Computed values

Crystal; Symmetry; System; Functional; Remark; Result
InAuLi₂; F4̄3m; -; HSE06; -; "near-Fermi-level density of states (DOS, window half-width ≈ 0.2 eV) 0.270 states/eV per atom; ⟨vF⟩ 12.13 10⁵ m/s"
VP4; C2/c; -2.4% biaxial strain in the (100) plane; LDA (VWN); -; near-Fermi-level density of states (DOS, window half-width ≈ 0.2 eV) 0.446 states/eV per atom
RhIrRuW; Pmmm; -; HSE06; -; "near-Fermi-level density of states (DOS, window half-width ≈ 0.2 eV) 0.306 states/eV per atom; ⟨vF⟩ 7.315 10⁵ m/s; Voigt–Reuss–Hill shear modulus 237.8 GPa; modulus of elasticity (Hill average) 585.4 GPa; polycrystalline Poisson's ratio ν (Hill average) 0.231; speed of sound (longitudinal, polycrystalline) 6.282 km/s"
SnZnCa₂N; P4/mmm; -; r2SCAN; -; "near-Fermi-level density of states (DOS, window half-width ≈ 0.2 eV) 0.316 states/eV per atom; orientationally averaged unscreened plasma frequency 3.419 eV; intraband plasma energy for polarisation parallel to the basal plane 2.058 eV; Drude plasma energy ħω_p along the c axis 5.157 eV; directionally averaged resistivity–mean free path product 25.34 10⁻¹⁶ Ω m²; ab-plane ρ × λ 43.95 10⁻¹⁶ Ω m²"
Cu₄HfMg; F4̄3m; -; optPBE-vdW; -; "near-Fermi-level density of states (DOS, window half-width ≈ 0.2 eV) 0.373 states/eV per atom; Voigt–Reuss–Hill shear modulus 54.83 GPa; modulus of elasticity (Hill average) 142.0 GPa; stiffness matrix element C11 172.9 GPa; stiffness matrix element C12 86.93 GPa; stiffness matrix element C44 64.50 GPa"
Pt₄CuIr; I422; -; HSE06; -; near-Fermi-level density of states (DOS, window half-width ≈ 0.2 eV) 0.732 states/eV per atom
Zn₂Pt₂Si; P3̄m1; -; PBEsol; -; "near-Fermi-level density of states (DOS, window half-width ≈ 0.2 eV) 0.306 states/eV per atom; Voigt–Reuss–Hill shear modulus 46.83 GPa; modulus of elasticity (Hill average) 128.6 GPa; stiffness matrix element C11 227.8 GPa; stiffness matrix element C12 144.2 GPa; stiffness matrix element C13 141.9 GPa"
Sn₄S₅; I4/m; (110) biaxial strain, ε = +2.4%; r2SCAN+D3(BJ); -; "near-Fermi-level density of states (DOS, window half-width ≈ 0.2 eV) 0.398 states/eV per atom; E(ε) − E(0) 7.756 meV per atom; mean in-plane stress (negative in compression) 1.975 GPa"
AgMo₃; Immm; -; r2SCAN+SOC; -; "near-Fermi-level density of states (DOS, window half-width ≈ 0.2 eV) 0.767 states/eV per atom; ⟨vF⟩ 4.107 10⁵ m/s"
Rh₂ZrSc; Fm3̄m; -; TM; -; "near-Fermi-level density of states (DOS, window half-width ≈ 0.2 eV) 0.808 states/eV per atom; ⟨vF⟩ 4.136 10⁵ m/s"
Pd₅Ge; C2/m; -; PBEsol; -; near-Fermi-level density of states (DOS, window half-width ≈ 0.2 eV) 0.626 states/eV per atom
IrTi₄; I4/m; -; PBEsol; -; "near-Fermi-level density of states (DOS, window half-width ≈ 0.2 eV) 1.302 states/eV per atom; Voigt–Reuss–Hill shear modulus 69.03 GPa; modulus of elasticity (Hill average) 179.9 GPa; stiffness matrix element C11 233.5 GPa; stiffness matrix element C12 118.9 GPa; stiffness matrix element C13 107.8 GPa"
PdAu₂; I4/mmm; -; HSE06; -; "near-Fermi-level density of states (DOS, window half-width ≈ 0.2 eV) 0.201 states/eV per atom; ⟨vF⟩ 12.31 10⁵ m/s"
Ta3Mo5; C2; -; r2SCAN; -; near-Fermi-level density of states (DOS, window half-width ≈ 0.2 eV) 0.497 states/eV per atom
L12 Au₃Ni; Pm3̄m; -; HSE06; -; near-Fermi-level density of states (DOS, window half-width ≈ 0.2 eV) 0.362 states/eV per atom
Hf₃S; R3̄c; -; HSE06; -; near-Fermi-level density of states (DOS, window half-width ≈ 0.2 eV) 0.425 states/eV per atom
Ni₂PdGe₄; R3̄m; (0001) biaxial strain, ε∥ = +4.5%, ε⊥ = 0; r2SCAN; -; "near-Fermi-level density of states (DOS, window half-width ≈ 0.2 eV) 0.361 states/eV per atom; E(ε) − E(0) 53.50 meV per atom; mean in-plane stress (negative in compression) 11.10 GPa"
BaAu3Ga2; P6/mmm; -; HSE06; -; "near-Fermi-level density of states (DOS, window half-width ≈ 0.2 eV) 0.371 states/eV per atom; Voigt–Reuss–Hill shear modulus 11.69 GPa; modulus of elasticity (Hill average) 33.12 GPa; stiffness matrix element C11 82.69 GPa; stiffness matrix element C12 52.92 GPa; stiffness matrix element C13 76.23 GPa"
Cd₂Sc; P6/mmm; -; AM05; -; "near-Fermi-level density of states (DOS, window half-width ≈ 0.2 eV) 0.776 states/eV per atom; ⟨vF⟩ 4.722 10⁵ m/s; orientationally averaged unscreened plasma frequency 5.246 eV; intraband plasma energy for polarisation parallel to the basal plane 4.328 eV; Drude plasma energy ħω_p along the c axis 6.716 eV; directionally averaged resistivity–mean free path product 10.30 10⁻¹⁶ Ω m²"
LaAl; Pm3̄m; -; WC; -; "near-Fermi-level density of states (DOS, window half-width ≈ 0.2 eV) 0.456 states/eV per atom; ⟨vF⟩ 4.060 10⁵ m/s"
AlCo₂Pt; I4̄m2; -; PBEsol; -; "near-Fermi-level density of states (DOS, window half-width ≈ 0.2 eV) 1.041 states/eV per atom; ⟨vF⟩ 2.243 10⁵ m/s; DOS spin polarization near EF -63.11 %; Voigt–Reuss–Hill shear modulus 75.21 GPa; modulus of elasticity (Hill average) 201.9 GPa; stiffness matrix element C11 269.4 GPa"
Pt₃BaGe₂; P6/mmm; -; HSE06; doubtful; near-Fermi-level density of states (DOS, window half-width ≈ 0.2 eV) 0.542 states/eV per atom
GaTi₂Ge₃; Amm2; (001) biaxial strain, ε = +0.8%; HSEsol; doubtful: the k-mesh, or the interpolation on it, may be too coarse; near-Fermi-level density of states (DOS, window half-width ≈ 0.2 eV) 0.242 states/eV per atom
Al₃InN₃Sb; Pm; lattice fixed to that of InAl₃N₃As; r2SCAN; -; near-Fermi-level density of states (DOS, window half-width ≈ 0.2 eV) 0.121 states/eV per atom